Formula  Case  Method  Remark  Result
aqueous cleavage of the Si-H bond of SiH2(NH2)-H (a cluster model of hydrogen-rich nitride or polysilazane) by water  extra explicit H2O: 3, medium: pure water, mechanism: associative  ωB97M-V/SMD//B3LYP-D4  this method missed its lab check; the change with temperature is unreliable; probably overstates the barrier, as another protonated group would leave first  activation free energy at 80 °C (largest rise from the reactants or any earlier minimum) 104.3 kJ mol⁻¹; log10(k_Eyring/s⁻¹) per bond at 80 °C in pure water -2.6; activation free energy at 160 °C (largest rise from the reactants or any earlier minimum) 111.4 kJ mol⁻¹; log10(k_Eyring/s⁻¹) per bond at 160 °C in pure water -0.5
splitting of Si(CH₃)₂(OH)–OSiH₃ (a cluster mimicking low-k organosilica) at the Si–O bond by H₂F₃⁻ under aqueous conditions  explicit solvation by 3 further H2O, 1 mol dm⁻³ etchant, by an associative mechanism  ωB97M-V/SMD//B3LYP-D4  this method missed its lab check; the change with temperature is unreliable  activation free energy at 80 °C (largest rise from the reactants or any earlier minimum) 84.6 kJ mol⁻¹; per-bond log10 TST rate (rate in s⁻¹) for 1 M etchant at T = 80 °C 0.4
aqueous cleavage of the Si-B bond of SiF3-BH3⁻ (a cluster model of boron-doped silicon) by water  extra explicit H2O: 3, medium: pure water, mechanism: associative  ωB97M-V/SMD//B3LYP-D4  this method missed its lab check; the change with temperature is unreliable  activation free energy at 80 °C (largest rise from the reactants or any earlier minimum) 150.6 kJ mol⁻¹; log10(k_Eyring/s⁻¹) per bond at 80 °C in pure water -9.4; activation free energy at 160 °C (largest rise from the reactants or any earlier minimum) 164.5 kJ mol⁻¹; log10(k_Eyring/s⁻¹) per bond at 160 °C in pure water -6.9
cleavage of the Si-H bond of SiH₂(GeH₃)-H (a cluster model of SiGe) by F⁻ with NH₄⁺ in aqueous solution  associative route in 1 M pre-associated etchant with 3 extra explicit solvent waters  ωB97M-V/SMD//B3LYP-D4  this method missed its lab check; the change with temperature is unreliable  activation free energy at 80 °C (largest rise from the reactants or any earlier minimum) 103.8 kJ mol⁻¹; log10 of the reaction rate per bond in 1/s from the Eyring equation at 80 °C with the preassociated etchant complex at 1 M -2.5
Si-Si bond cleavage in SiH₂(SiH₃)-SiH₃ (a cluster model of silicon) by OH⁻ in aqueous solution  explicit solvation by 2 further H2O, 1 mol dm⁻³ etchant, by an associative mechanism  ωB97M-V/SMD//B3LYP-D4  this method missed its lab check; the change with temperature is unreliable  activation free energy at 80 °C (largest rise from the reactants or any earlier minimum) 46.5 kJ mol⁻¹; per-bond log10 TST rate (rate in s⁻¹) for 1 M etchant at T = 80 °C 6.0
wet-etch step in which H₂O₂ cleaves the Ga-N bond of GaF₂(H₂O)-NHGa(OH)₂(H₂O), a cluster representing GaN, in water without breaking its own O-O bond  with 3 extra explicit water molecules and 1 M etchant, route where the new group first attaches to the metal  ωB97M-V/SMD//B3LYP-D4  this method missed its lab check; the change with temperature is unreliable; the metal has fewer neighbors than in many solids, so may react far more easily than its film; the metal may hold too few waters; ωB97M-V's barriers on metals are below measured ones; forms with a further bridge, which can be much lower, were left out  activation free energy at 80 °C (largest rise from the reactants or any earlier minimum) 75.6 kJ mol⁻¹; per-bond log10 TST rate (rate in s⁻¹) for 1 M etchant at T = 80 °C 1.7
the aqueous cleavage of the Si-Ge bond of SiF3-Ge(SiH3)3 (a cluster model of SiGe) by water  3 further explicit waters, in pure water, associative path  ωB97M-V/SMD//B3LYP-D4  this method missed its lab check; the change with temperature is unreliable; ωB97M-V's barriers for Ge and SiGe are far above those from measured etch rates  activation free energy at 80 °C (largest rise from the reactants or any earlier minimum) 63.9 kJ mol⁻¹; log10(k_Eyring/s⁻¹) per bond at 80 °C in pure water 3.4; activation free energy at 160 °C (largest rise from the reactants or any earlier minimum) 77.7 kJ mol⁻¹; log10(k_Eyring/s⁻¹) per bond at 160 °C in pure water 3.6
silicon nitride wet-etch step in which H2O cleaves the Si-N bond of the model cluster SiF₃-NHSiH₃ in aqueous solution  1 extra explicit H2O, pure water, associative mechanism  ωB97M-V/SMD//B3LYP-D4  this method missed its lab check; the change with temperature is unreliable; ωB97M-V's Si-N barriers are far below those from measured etch rates  activation free energy at 80 °C (largest rise from the reactants or any earlier minimum) 66.5 kJ mol⁻¹; log10(k_Eyring/s⁻¹) per bond at 80 °C in pure water 3.0; activation free energy at 160 °C (largest rise from the reactants or any earlier minimum) 80.5 kJ mol⁻¹; log10(k_Eyring/s⁻¹) per bond at 160 °C in pure water 3.3
the aqueous cleavage of the Si-N bond of Si(OH)3-NHSiH3 (a cluster model of silicon nitride) by HF  2 further explicit waters, etchant at 1 mol/L, associative path  ωB97M-V/SMD//B3LYP-D4  this method missed its lab check; the change with temperature is unreliable; ωB97M-V's Si-N barriers are far below those from measured etch rates  activation free energy at 80 °C (largest rise from the reactants or any earlier minimum) 67.0 kJ mol⁻¹; per-bond log10 TST rate (rate in s⁻¹) for 1 M etchant at T = 80 °C 3.0
HF-mediated Si–N bond cleavage in the SiF₃-N(SiH₃)₂ cluster model of SiN_x in water  explicit solvation by 2 further H2O, 1 mol dm⁻³ etchant, by an associative mechanism  ωB97M-V/SMD//B3LYP-D4  this method missed its lab check; the change with temperature is unreliable; ωB97M-V's Si-N barriers are far below those from measured etch rates  activation free energy at 80 °C (largest rise from the reactants or any earlier minimum) 42.4 kJ mol⁻¹; per-bond log10 TST rate (rate in s⁻¹) for 1 M etchant at T = 80 °C 6.6
cleavage of the Si–N bond in the silicon nitride model cluster Si(OH)₃-NHSi(OH)₃ by aqueous OH⁻ in the presence of N(CH₃)₄⁺  associative route in 1 M pre-associated etchant with 3 extra explicit solvent waters  ωB97M-V/SMD//B3LYP-D4  this method missed its lab check; the change with temperature is unreliable; ωB97M-V's Si-N barriers are far below those from measured etch rates  activation free energy at 80 °C (largest rise from the reactants or any earlier minimum) 57.5 kJ mol⁻¹; log10 of the reaction rate per bond in 1/s from the Eyring equation at 80 °C with the preassociated etchant complex at 1 M 4.4